Compound & Space group & Functional & Incompressibility [GPa] & experiment \\
\hline
ZnSb2O6 & P-31m & r²SCAN & 143 & - \\
HfO2 & Pnma & r²SCAN & 179 & bulk modulus = 340 GPa (PbCl2 type) \\
Li2AgSb & F-43m & r²SCAN & 50 & - \\
Mg2Hf(CN2)N2 & P-3m1 & r²SCAN & 160 & - \\
Mg2Cd2Te3Se & C2 & r2SCAN+rVV10 & 43 & - \\
YCoC & P42/mmc & r²SCAN & 135 & - \\
BeCo2N2 & Pm & r²SCAN & 172 & - \\
Zn7Mn9S16 & P-4 & r²SCAN & 67 & - \\
ZrCd2 & I4/mmm & PBEsol & 90 & - \\
MoC & Pm-3m & r²SCAN & 272 & - \\
ZnZr4N6 & C2/m & PBEsol & 174 & - \\
YTiGe & I4/mmm & LDA & 96 & - \\
PtSnS4 & P2/c & r2SCAN+rVV10 & 39 & - \\
NiPdP4 & P-1 & r2SCAN+rVV10 & 124 & - \\
CsHo2Te3 & R3m & r²SCAN & 38 & - \\
PtGa2GeS4 & P1 & r²SCAN & 73 & - \\